Simulation summary

## cubic ordered Sc0.25In0.75N (P-43m, cubic)
PBEsol results
ρ: 6.093 g/cc
mean nearest-neighbor separation: 2.119 angstrom
unit-cell parameter a: 4.951 angstrom
average In-site bond length (4 nearest neighbors): 2.162 angstrom

## monoclinic SbP5As6 (Cm, monoclinic)
PBE results
ρ: 4.233 g/cc
mean nearest-neighbor separation: 2.437 angstrom
unit-cell parameter a: 6.302 angstrom
unit cell dimension b: 10.92 angstrom
lattice parameter c: 8.537 angstrom
lattice angle β of the conventional cell: 104.2 °

## tetragonal CaPbTi2O6 (P4mm, tetragonal)
PBE results
ρ: 5.453 g/cc
mean nearest-neighbor separation: 1.976 angstrom
unit-cell parameter a: 3.799 angstrom
lattice parameter c: 9.262 angstrom
shortest Pb nearest-neighbor distance: 2.517 angstrom

## Hf2ZrTiSe8 (I-42m)
PBEsol results
ρ: 6.827 g/cc
mean nearest-neighbor separation: 2.552 angstrom
unit-cell parameter a: 6.412 angstrom
lattice parameter c: 13.35 angstrom
avg. 1NN shell distance (Se site): 2.612 angstrom

## cubic LaPd3Se4 (Pm-3n, cubic), +0.75% (110) biaxial strain
PBE results
ρ: 7.064 g/cc
mean nearest-neighbor separation: 2.592 angstrom
minimum distance from Se to its nearest neighbors: 2.521 angstrom
longest Se–neighbour distance in the first coordination sphere: 2.527 angstrom
perpendicular strain ε⊥ along the (110) normal: -0.867 %

## TaSbO5 (I4mm)
PBEsol results
ρ: 4.890 g/cc
mean nearest-neighbor separation: 1.902 angstrom
unit-cell parameter a: 5.298 angstrom
lattice parameter c: 9.260 angstrom
average Sb-site bond length (5 nearest neighbors): 1.922 angstrom

## orthorhombic ordered PbS0.375Se0.625 (Pmm2, orthorhombic)
r²SCAN results
ρ: 7.842 g/cc
mean nearest-neighbor separation: 3.023 angstrom
unit-cell parameter a: 4.310 angstrom
unit cell dimension b: 12.24 angstrom
lattice parameter c: 8.624 angstrom

## cubic Hf4Co7Ge6 (Im-3m, cubic)
LDA results
ρ: 11.48 g/cc
mean nearest-neighbor separation: 2.458 angstrom
unit-cell parameter a: 7.675 angstrom
average Hf-site bond length (12 nearest neighbors): 2.738 angstrom

## K2ZrWCl6 (P-3m1)
PBE results
ρ: 3.571 g/cc
mean nearest-neighbor separation: 2.722 angstrom
unit-cell parameter a: 7.585 angstrom
lattice parameter c: 5.282 angstrom
average K-site bond length (12 nearest neighbors): 3.596 angstrom

## GaAl2N2As (Cm)
PBEsol results
ρ: 4.467 g/cc
mean nearest-neighbor separation: 2.004 angstrom
unit-cell parameter a: 14.94 angstrom
unit cell dimension b: 3.357 angstrom
lattice parameter c: 6.927 angstrom
lattice angle β of the conventional cell: 104.0 °

## orthorhombic MnPtNi2 (Pmmm, orthorhombic)
PBE results
ρ: 11.89 g/cc
mean nearest-neighbor separation: 2.590 angstrom
unit-cell parameter a: 2.694 angstrom
unit cell dimension b: 3.630 angstrom
lattice parameter c: 5.248 angstrom
average Mn-site bond length (12 nearest neighbors): 2.619 angstrom

## layered hexagonal ScN
PBE results
ρ: 3.604 g/cc
mean nearest-neighbor separation: 2.154 angstrom
unit-cell parameter a: 3.731 angstrom
lattice parameter c: 4.506 angstrom
average Sc-site bond length (4 nearest neighbors): 2.179 angstrom
measured: ScN (cubic, Fm-3m): density 4.21 g/cm³ (theoretical (fully dense) density)

## tetragonal RbNbO3 (P4mm, tetragonal)
PBE results
ρ: 4.424 g/cc
mean nearest-neighbor separation: 2.103 angstrom
unit-cell parameter a: 3.845 angstrom
lattice parameter c: 5.748 angstrom
average Rb-site bond length (12 nearest neighbors): 3.262 angstrom

## cubic CsBiO3 (Pm-3m, cubic), -1.6% uniaxial strain parallel to [001]
PBEsol results
ρ: 8.002 g/cc
mean nearest-neighbor separation: 2.335 angstrom
minimum distance from Bi to its nearest neighbors: 2.136 angstrom
longest Bi–neighbour distance in the first coordination sphere: 2.176 angstrom
average strain perpendicular to the loading direction: 0.245 %

## rhombohedral MoCoAl4 (R-3m, rhombohedral)
PBE results
ρ: 4.402 g/cc
mean nearest-neighbor separation: 2.453 angstrom
unit-cell parameter a: 3.887 angstrom
lattice parameter c: 22.72 angstrom
average Mo-site bond length (6 nearest neighbors): 2.631 angstrom

## B20 MnSi (P2_13, cubic), -1% (001) biaxial strain
PBE results
ρ: 6.023 g/cc
mean nearest-neighbor separation: 2.278 angstrom
minimum distance from Si to its nearest neighbors: 2.278 angstrom
longest Si–neighbour distance in the first coordination sphere: 2.806 angstrom
perpendicular strain ε⊥ along the (001) normal: 0.600 %
measured: unstrained MnSi (P213): density 5.9 g/cm³ (288 K)